Simulation summary

Ge₂TeSe (R3m, #160) by r²SCAN+rVV10 => ρ 5.61 g/cm^3, E_compound − E_competing phases 16 meV/atom, E_coh 3.47 eV/atom
BaNaKO₂ (P3̄m1, #164) by r²SCAN+rVV10 => ρ 4.09 g/cm^3, E_coh 3.88 eV/atom
Zr₂₆N₂₇ (Fm3̄m, #225) by DFT-LDA => ρ 7.34 g/cm^3, E_compound − E_competing phases -2 meV/atom, total DOS at the Fermi energy 0.28 per eV per atom
ZrNaSb (P4/nmm, #129) by r²SCAN => ρ 4.73 g/cm^3, E_compound − E_competing phases 161 meV/atom, E_coh 3.65 eV/atom, total DOS at the Fermi energy 0.67 per eV per atom
Nb8SnC6As4 (P2/m) by r²SCAN => ρ 7.03 g/cm^3, E_compound − E_competing phases 157 meV/atom, E_coh 6.37 eV/atom, total DOS at the Fermi energy 0.55 per eV per atom
Ba₂PF (R3̄m, #166) by r²SCAN+rVV10 => ρ 4.79 g/cm^3, E_compound − E_competing phases 99 meV/atom, E_coh 4.49 eV/atom
Mn₃O (P4/nmm, #129) by r²SCAN => ρ 6.08 g/cm^3, E_compound − E_competing phases 64 meV/atom, E_coh 4.02 eV/atom, total DOS at the Fermi energy 0.39 per eV per atom
AlTaB₄ (P6/mmm, #191) by r²SCAN => ρ 7.89 g/cm^3, E_compound − E_competing phases 46 meV/atom, E_coh 6.43 eV/atom, total DOS at the Fermi energy 0.12 per eV per atom
Sb₂AsI₉Br₆Cl₁₈ (P1̄, #2) by rev-vdW-DF2 => ρ 3.66 g/cm^3, E_compound − E_competing phases 41 meV/atom
AlCd₆Cu₁₁SrGe₅Te₂₄ (P1, #1) by r²SCAN => ρ 5.74 g/cm^3, E_compound − E_competing phases 70 meV/atom, E_coh 2.95 eV/atom, total DOS at the Fermi energy 0.02 per eV per atom
ZnTi₂N (Cmcm, #63) by revTPSS => ρ 5.84 g/cm^3, total DOS at the Fermi energy 0.56 per eV per atom
TlCaF₅·H₂O (Cm, #8) by r²SCAN+rVV10 => ρ 4.87 g/cm^3, E_compound − E_competing phases 48 meV/atom, E_coh 4.04 eV/atom
Al₃Zn₂Cd₂Cu₃Te₈Se₂ (C2, #5) by r²SCAN => ρ 5.39 g/cm^3, E_compound − E_competing phases 29 meV/atom, E_coh 3.06 eV/atom
TaTi₂O₂N (Amm2, #38) by GGA-PBEsol => ρ 8.58 g/cm^3, E_compound − E_competing phases 61 meV/atom, total DOS at the Fermi energy 0.12 per eV per atom
Ta₁₈N₂₉ (Amm2, #38) by r²SCAN => ρ 9.91 g/cm^3, E_coh 7.23 eV/atom, total DOS at the Fermi energy 0.141 per eV per atom
SnCdBa₂O₅ (Ima2, #46) by r²SCAN => ρ 6.51 g/cm^3, E_compound − E_competing phases 83 meV/atom, E_coh 4.74 eV/atom